tetragonal Mg₂Pt₉Ni (#123) / PET-OMat-S (machine-learned potential) / C44 91.64 GPa / Poisson's ratio (Voigt–Reuss–Hill average) 0.333 / longitudinal wave speed cL in a polycrystal 4.112 km s⁻¹ / polycrystalline shear wave velocity 2.059 km s⁻¹ / Debye temperature from elastic constants 277.8 K
orthorhombic MgCdCu₄O₆ (#25) / SevenNet-0 (machine-learned potential) / G_VRH 31.28 GPa / modulus of elasticity (Hill average) 82.08 GPa / Poisson's ratio (Voigt–Reuss–Hill average) 0.312 / longitudinal wave speed cL in a polycrystal 4.401 km s⁻¹ / polycrystalline shear wave velocity 2.301 km s⁻¹ / Debye temperature from elastic constants 340.5 K
rhombohedral Li₃SbS₃ (lithium thioantimonate(III)) (#148) / PBEsol / V/N 19.8 Å^3/atom
tetragonal CrRh₂Pb (#139), -1% biaxial strain in the (001) plane / TM / R(589 nm) 64.36 % / real part of the complex refractive index at 589 nm 3.841 / optical extinction coefficient at a wavelength of 589 nm 4.435 / real part of the complex refractive index at 193 nm 1.656 / optical extinction coefficient at a wavelength of 193 nm 1.972
monoclinic WGaP (#5), +4.5% biaxial strain in the (001) plane / MACE-MPA-0 (machine-learned potential) / V/N 15.1 Å^3/atom
rhombohedral BaAl₂HfO₆ (#148) / LC-ωPBE / calculated smallest direct gap 11.05 eV
Ta3Mo5 (Imm2), at 8 GPa / r2SCAN / V/N 15.9 Å^3/atom
CsKO2 (C2/c) / PBEsol / CBM effective mass 0.95 mₑ
VFeCo6 (P-6m2) / rVV10 (remark: doubtful) / density of electronic states g(E) within roughly 0.2 eV on either side of the Fermi level 1.223 states/eV per atom / spin polarization near EF -40.28 % / largest local magnetic moment (spin contribution) 2.250 Bohr magnetons
fcc Fe (Fm-3m), -1.5% uniaxial strain along [110] / LDA (VWN) / net magnetic moment μ 2.42 Bohr magnetons per atom; vs experimental value: Fe (fcc, Fm-3m): saturation moment per atom 2.5 μB (film, metastable fcc, epitaxial, high-spin, lattice constant 3.65 A)
Ca4Mn3Zn (Pmm2), at 1.5 GPa / MACE-MPA-0 (machine-learned potential) (remark: doubtful: it relaxed to a cell whose proportions differ from the given one's by over 8%) / V/N 24.7 Å^3/atom
trigonal Co₇Ni₂ (#162) / MACE-MPA-0 (machine-learned potential) / G_VRH 108.8 GPa / modulus of elasticity (Hill average) 277.9 GPa / C11 381.6 GPa / C12 138.0 GPa / C13 111.1 GPa / C33 393.6 GPa
rhombohedral Tl₆WO₁₂ (#148), +2.25% shear strain between [11-20] and [0001] / PBEsol / median of the optical transition energies 3.823 eV / E(ε) − E(0) 0.964 meV atom⁻¹ / shear stress 1.028 GPa
tetragonal Mn₂AgSnSe₄ (#121) / r2SCAN / formation energy per atom -0.57 eV/atom
orthorhombic Zn₂AlNO₂ (#36) / WC / CBM effective mass 0.25 mₑ
rhombohedral GeSnSTe (#160) / SevenNet-l3i5 (machine-learned potential) / lowest q = 0 optical phonon frequency ν_opt (minus sign if imaginary) 35.04 cm-1
Hf2FeCu (P4/mmm) / PBEsol+DMFT / largest long-lived d-shell local moment in the paramagnetic state 0.364 Bohr magnetons / largest instantaneous d-shell magnetic moment 1.705 Bohr magnetons / effective mass enhancement 1.228
C8H18As2O4 (C2/m) / rVV10 / V/N 10.5 Å^3/atom
tetragonal BaPtCdGa₂ (#119) / MACE-MPA-0 (machine-learned potential) / V/N 23.4 Å^3/atom
cubic Sr₂YFeO₆ (#225) / PBEsol / G_VRH 63.81 GPa / modulus of elasticity (Hill average) 168.1 GPa / C11 291.7 GPa / C12 83.96 GPa / C44 45.55 GPa / largest local magnetic moment (spin contribution) 2.363 Bohr magnetons
YCo5 (P6/mmm) / PBEsol / formation energy per atom -0.09 eV/atom
Ag3NbS3Se (R3m) / M06-SX (remark: doubtful) / CBM effective mass 1.18 mₑ
VCr7 (P4/mmm) / OFR2 / density of electronic states g(E) within roughly 0.2 eV on either side of the Fermi level 0.547 states/eV per atom
orthorhombic Ti₃Mo (#71) / PET-MAD-S 1.6 (machine-learned potential) / V/N 16.8 Å^3/atom
orthorhombic TaAsTe (#71) / RPA@r2SCAN / formation energy per atom -0.42 eV/atom
monoclinic SrSnN₂O₈ (#12) / PBEsol / V/N 11.7 Å^3/atom
triclinic C₅H₆N₂O₅ (#2), at 2 GPa / HSE06+D3 / calculated smallest direct gap 3.711 eV
monoclinic Bi₂AsSe₂ (#12), at 8 GPa / SCAN+rVV10 / V/N 24.0 Å^3/atom
tetragonal Pt₃In (#139) / HSE12s / Debye temperature from elastic constants 218.8 K; vs experimental value: Pt3In (Cu3Au type, Pm-3m): Debye temperature 272 K (calorimetric, extrapolated to 0 K)
Ga2Sb2Te5Se (P1) / AM05 / CBM effective mass 0.53 mₑ
monoclinic Hf₃WS₆Se₂ (#12) / r2SCAN+rVV10 / V/N 21.8 Å^3/atom
tetragonal CrPt₂ (#139) / SevenNet-0 (machine-learned potential) / V/N 14.1 Å^3/atom